Simulation summary

Q: What does HSE12s+SOC give for the (100) AlB2P2As surface [C2, no. 5] (thickness t = 10.3 Å)?
A: The VBM depth below vacuum is 5.31 eV.

Task: estimate the HISS result for the (100) Ga5As3Sb2 surface [I-4m2, no. 119] (thickness t = 8.3 Å).
Answer: VBM depth below vacuum 5.23 eV

Q: What does HSE06 give for the (11-20) surface of InB3N4 [P3m1] (6.9 Å film)?
A: The VBM depth below vacuum is 5.30 eV.

Task: estimate the r²SCAN+D4 result for the (001) surface of InAlTe3 [P21/c] (11.1 Å film).
Answer: VBM depth below vacuum 5.43 eV